First-principles data

We ran RPBE + defect scattering theory on a nitrogen–vacancy defect pair (N$_{\mathrm{i}}$–V$_{\mathrm{Li}}$) in lithium aluminide in Fd$\bar{3}$m, no. 227 (in a hole beside the vacant site) (remark: not checked against measurements; less reliable, as a host atom has left its site) and found that its residual resistivity increase per at.% of defects, dilute limit is 47.5 μΩ cm per at.%.

When the first transition state in the aqueous cleavage of the Si-Si bond of SiF2-Si on an edge of a ten-atom cage cut from silicon and capped with H, as on a (100) face (a cluster model of silicon) by F⁻ with NH4⁺ (3 further explicit waters, etchant at 1 mol/L, its parts already together, associative path; at this point: Si-F forms) is calculated with B3LYP-D4/C-PCM, the Si–Si distance to the leaving group is 2.343 Å, the abs(ν$_{imag}$) is 107 cm-1, the interatomic distance r(Si-F) for the developing bond is 2.362 Å and the angle of the bond being formed to the leaving-group bond is 82 deg.

We ran r2SCAN with half a core hole on an O atom (neighbours Zn at 2.00 Å (which has 4 O), Zn at 2.02 Å (4 O), Zn at 2.07 Å (4 O), In at 2.12 Å (4 O); 2.32 Å from the defect) at an O vacancy (charge +2; the missing O was bonded to 2 In and 1 Zn; nearest metals Zn at 2.1 Å, In at 2.4 Å, In at 2.8 Å, Zn at 3.1 Å and Zn at 3.1 Å) in non-crystalline In–Ga–Zn oxide with [In]:[Ga]:[Zn] = 2:1:3 (1 eV broadening, energies calibrated against the measured ZnO peak) (remark: such values missed their lab check; a learned potential made the glass; includes a lasting rearrangement of the glass) and found that its oxygen K-edge photoabsorption onset (defined by σ reaching 0.25 Mb) is 531.67 eV, its centroid energy of the O K-edge absorption spectrum between 528 and 548 eV is 538.29 eV, its O K-edge NEXAFS peak position (1st of 2) is 535.0 eV and its hν at the 2nd of 2 O K-edge absorption maxima is 537.2 eV.

We ran PBEsol at r2SCAN's lattice on an aluminum–copper defect pair (Al$_{\mathrm{Si}}$–Cu$_{\mathrm{i}}$) in α-quartz silicon dioxide in P3$_{2}$21, no. 154 (C1-symmetric defect with net charge +1) and found that its ⟨d(Al–O)⟩ over 2 O neighbors of the defect Al is 1.692 Å.